DFT results

the transition state of the gas-phase protolysis Co(EtCp)2 + HCl → Co(EtCp)Cl + EtCpH (doublet path, step 2 of 2; EtCpH: 1-ethylcyclopentadiene) was studied in ωB97X-D3(BJ), where its Co-C distance (bond that the reaction breaks) equals 2.03 Å, its Co-C Mayer bond order (bond that the reaction breaks) equals 1.96, its H-Cl distance (bond that the reaction breaks) equals 2.26 Å, its H-Cl Mayer bond order (bond that the reaction breaks) equals 0.13, its Co-Cl distance (bond that the reaction forms) equals 3.47 Å and its Co-Cl Mayer bond order (bond that the reaction forms) equals 0.13.
B substituting for Si near the interface of SiO2 on Si3N4 (at a depth of 0.8 Å in amorphous SiO2 from interface 2, with 1 N and 3 O nearest neighbors) was studied in HSE06 hybrid DFT (remark: one site in one model; this method missed its lab check), where its vertical level above valence band of amorphous Si3N4 (charge 0 to -1) equals 1.44 eV, its relaxation energy after the vertical transition (charge 0 to -1) equals 1.07 eV and its mass-weighted displacement ΔQ between the charge states (0/-1) equals 1.6 amu^½ Å.
Within PBEsol on r2SCAN+rVV10 geometries, a freestanding (010)-oriented Hf0.5Zr0.5O2 thin film 6 cation layers thick, cut from the ferroelectric orthorhombic Pca2_1 phase (polar axis c, Hf and Zr in alternate planes, 2×1 cell, bare, doped with 1 Ge for Hf per 53 Å² cell, dopants in the outermost cation layer) (remark: not checked against measurements) is found to have a solution energy (taking up rutile GeO2 and giving off monoclinic HfO2) of -0.324 eV per Ge and a change on doping in the vacuum-level step (face near the dopants minus far face) of -0.23 eV.
Within spin-polarized r2SCAN+rVV10 on geometries relaxed without spin, an MFM capacitor at V = 0 (film: Pca21 Hf0.5Zr0.5O2 (001), both electrodes: TiN (111) with Ti termination) (8 cation planes thick, ordered alloy, rock-salt TiN strained to fit the film, abrupt single-domain model, polarization counted from cubic fluorite, with 1/2 O removed and 1/2 F added for each outermost cation at its top interface) (remark: not checked against measurements) is found to have an energy difference between the polarities (polarized up minus down) of -0.19 J/m².
Pt_{i} in Si2CN4 in Aea2 (atoms exchanged with reservoirs of the pure elements) was studied in rev-vdW-DF2 with HSE06 band edges (remark: a lower state may be missing; not checked against measurements), where its formation energy with Fermi level in mid gap equals 3.04 eV and its most stable charge with Fermi level in mid gap equals 0.00 e.
the metathesis reaction WOF4 + Ga(CH3)3 → WO(CH3)F3 + Ga(CH3)2F in the gas phase was studied in transition-state theory with Eckart tunneling on ωB97M-V//ωB97X-D3(BJ) (remark: not checked against measurements; a lower saddle may exist), where its log10 of the rate constant in cm³ molecule⁻¹ s⁻¹ (100 °C, high-pressure limit) equals -16.9, its log10 of the rate constant in cm³ molecule⁻¹ s⁻¹ (200 °C, high-pressure limit) equals -16.5, its log10 of the rate constant in cm³ molecule⁻¹ s⁻¹ (300 °C, high-pressure limit) equals -16.2 and its log10 of the rate constant in cm³ molecule⁻¹ s⁻¹ (400 °C, high-pressure limit) equals -15.9.
Interstitial Pt in Cu2O in Pn-3m was studied in HSE06 hybrid DFT, where its distance from the Pt atom to its nearest neighbour, O (charge 0) equals 2.02 Å.
Within LAK on r2SCAN geometries, a Zn atom (bonded to 4 O; 2.91 Å from the defect) at interstitial H (charge -1; as H on metal; nearest metals In at 1.9 Å, In at 2.0 Å, Zn at 2.9 Å, In at 3.1 Å and In at 3.1 Å) in a-InZnO (In:Zn = 2:1) (remark: such values missed their lab check; a learned potential made the glass; usually not the lowest form at this charge; the sign means little, as η is near 1) is found to have a quadrupole coupling C_Q of ⁶⁷Zn of 21.0 MHz.
Within optB88-vdW//rev-vdW-DF2, HCO on the Ru(0001) surface at a p-cymene precoverage of 0.6 molecules nm⁻² (1.59 nm² cell, cymene: p-cymene) (remark: the same calculation in rev-vdW-DF2 missed its lab check on clean surfaces; an adsorbed state may be short-lived; the clean surface's cell may differ in width) is found to have a change in adsorption energy from the clean surface (positive if weaker) of -0.01 eV.
The reaction Ge-Ge + H2 → Ge-H + H-Ge of one molecule with one Ge-Ge bond in amorphous GeSe (mean over 3 typical bonds) was studied in PBE0-D3(BJ) on r2SCAN+rVV10 geometries (remark: barely checked against measurements; a learned potential made the glass; probably about 0.2 eV too low, to judge by coupled cluster on molecules; many such bonds gave no path; a higher saddle may lie on the way; at some sites it includes a lasting rearrangement of the glass), where its transition-state energy (relative to the free gas and the empty glass) equals 1.42 eV.
Within PBE0-D3(BJ)//ωB97X-D3(BJ), the gas-phase dissociative ionization e⁻ + PdH(hfac) → Pd(hfac) + H⁺ + 2 e⁻ (hfac: hexafluoroacetylacetonato) (remark: not checked against measurements) is found to have a thermochemical threshold energy at 0 K of 15.68 eV.
Pd diffusion by exchange with a vacancy in Al3Ni2 in P-3m1 (substitutional on the Ni site, paired with V_Ni) was studied in PBEsol on r2SCAN geometries (remark: not checked against measurements; the whole cell distorts, so it may depend on the cell's size; activation energies built on it missed their lab check), where its migration barrier (within the (001) plane) equals 2.52 eV, its upper bound on the migration barrier (in all three dimensions) equals 2.62 eV and its top of the highest hop in which the guest moves (above the lowest guest-vacancy pair) equals 2.52 eV.